DFT results

Formula & Space group & System & Method & Remark & Result \\
\hline
cubic Cs₃Sb & - & -2.4% strain applied along the [110] axis & GGA-PBE & doubtful & hole effective mass (harmonic mean over directions) 0.630 m_e \\
V₂Ti₄ZrN₇ & #160 & - & GGA-PBE & - & a 3.014 Å; length of lattice vector c 51.72 Å; D_calc 5.911 g/cm³; mean nearest-neighbour distance 2.114 Å \\
SnSi₃ & #115 & using the GeSi₃ cell parameters & revPBE & doubtful & density of electronic states g(E) within roughly 0.2 eV on either side of the Fermi level 0.022 states/eV per atom \\
MnNa₂Cl₄ & #55 & AFM, alternating (010) planes & PBE0 & - & calculated direct gap Eg,dir 5.976 eV; max. atomic spin moment ms 4.588 μB \\
Al₄AsSb₃ & #8 & (010) plane strained biaxially by -0.75% & GLLB-SC & - & calculated electronic band gap 1.6 eV \\
GaNiPdCu & #216 & at p = 2.5 GPa & GGA-PBE & - & mean atomic volume 13 A^3/atom \\
PbAuNd & #186 & - & MACE-MPA-0 (machine-learned potential) & - & min. optical phonon freq. at Γ (imag. as negative) 53.31 cm^-1 \\
InS & - & two-dimensional (2D) nanosheet, uniaxially strained in-plane by +1.5%, normal to a shortest lattice vector, remaining dimensions unchanged & PBE+SOC & doubtful & hole effective mass (harmonic mean over directions) 3.032 m_e \\
Sb₄SeTe₅ & #8 & - & PET-OMat-S+D3(BJ) (machine-learned potential) & - & mean atomic volume 30 A^3/atom \\
Cd₂AsI & #187 & at p = 1 GPa & GGA-PBEsol & - & calculated electronic band gap 0.0 eV \\
Al2TaNbO8 & Cm & - & GGA-PBEsol & - & calculated electronic band gap 3.7 eV \\
Pb3ZrTi2O9 & Pm & +3.6% biaxial strain in the (001) plane, other dimensions held & GGA-PBE & - & hole effective mass (harmonic mean over directions) 0.622 m_e \\
LaSmSb₂Te₂ & #99 & (100) plane strained biaxially by +0.75% & GGA-PBEsol & - & length of lattice vector c 9.371 Å; D_calc 7.401 g/cm³; mean nearest-neighbour distance 3.144 Å; smallest first-neighbour distance of lanthanum 3.195 Å; maximum first-shell bond length around lanthanum 3.423 Å; out-of-plane strain normal to (100) -0.612 % \\
Ca₂SrF₆ & #139 & (001) plane strained biaxially by -2% & r²SCAN+D3(BJ) & - & average electron effective mass 0.63 m_e \\
WC-type MoN & #187 & - & LDA & - & density of electronic states g(E) within roughly 0.2 eV on either side of the Fermi level 0.519 states/eV per atom; Fermi-surface average of vF 6.491 10⁵ m/s \\
Sr₂N & #166 & -0.5% strain applied along the [0001] axis & GGA-PBE & - & mean atomic volume 30 A^3/atom \\
V2GeO & Cmmm & - & GGA-PBE & - & mean atomic volume 13 A^3/atom \\
cubic WNa₂O₄ & - & - & GGA-PBEsol & - & hole effective mass (harmonic mean over directions) 4.211 m_e \\
Cs2LiBiCl6 & Fm-3m & at 4 GPa & PBE0 & - & calculated direct gap Eg,dir 5.770 eV \\
CdZnGeSiO₆ & #146 & +2% strain applied along the [0001] axis & PET-OMat-S (machine-learned potential) & - & energy relative to the unstrained structure 0.673 meV per atom; applied uniaxial stress (σ > 0 for tension) 0.230 GPa \\
zinc-blende InAs & F-43m & -2.4% biaxial strain in the (001) plane & GGA-PBEsol & - & energy relative to the unstrained structure 7.949 meV per atom; mean in-plane stress (negative in compression) -1.914 GPa \\
FeBiSc₂O₆ & #8 & (001) plane strained biaxially by -1% & GGA-PBE & - & calculated electronic band gap 1.3 eV \\
AuBSi & #194 & - & TPSS & doubtful: it includes the strain energy of another functional's geometry & heat of formation 0.5 eV per atom \\
BiSbSe₂Te & - & two-dimensional (2D) nanosheet & GGA-PBEsol & doubtful & valence band maximum below the vacuum level 5.7 eV \\